Calculated properties

ErBi2O4I (space group P4/mmm), neutral I-on-Bi antisite, 32-atom cell
functional: r²SCAN
net spin moment of the cell: 12 μB
largest spin moment on one atom: 2.952 μB

RuIr3 (space group C2/m), Ni substituting for Ir (site 3 of 3), 1 in 24
functional: LDA
remark: doubtful: it includes the strain energy of another functional's geometry
substitution energy: 0.33 eV

scheelite-type yttrium orthovanadate, Va<sub>V</sub> (q = 0), 24 atoms per supercell
functional: GGA-PBEsol
net spin moment of the cell: 5 μB
largest spin moment on one atom: 0.928 μB

(100)-oriented Zn<sub>2</sub>Rh<sub>2</sub>Sr surface (space group I4/mmm), 4.3 Å slab
functional: HSE
calculated band gap: 0.00 eV

NiMnAc<sub>2</sub>O<sub>6</sub> (space group C2/m), Va<sub>Ni</sub> (q = 0), 40 atoms per supercell
functional: r²SCAN
net spin moment of the cell: 16 μB
largest spin moment on one atom: 2.701 μB

ZnAgRbS<sub>2</sub> (space group Cmme), Va<sub>Zn</sub> (q = 0), 40-atom supercell, referenced to the pure elements
functional: HSE
remark: doubtful: it includes the strain energy of another functional's geometry
defect formation energy: 4.60 eV

AlNi<sub>3</sub>La<sub>2</sub>Ge<sub>4</sub> (space group P-4m2)
functional: r²SCAN
lattice constant a: 4.164 Å
lattice constant c: 10.20 Å

Y2Ir4GaGe3 (space group P-4m2), neutral Ga-on-Ir antisite (site 2 of 3), 30-atom cell
functional: r2SCAN+SOC
density of states within about 0.4 eV of the Fermi level: 0.487 states/eV per atom